Computed values

## 1L-WTeS/1L-MoSeS
r2SCAN+rVV10 with HSE06 band edges results
conduction band discontinuity ΔE_c (positive if higher in WTeS): -0.0337 eV